Simulation summary

r²SCAN gives a neutral missing Ir atom in tetragonal Ti2Ir (I4/mmm, No. 139) (27-site supercell) a DOS near EF (about ±0.4 eV) of 0.649 states/eV per atom.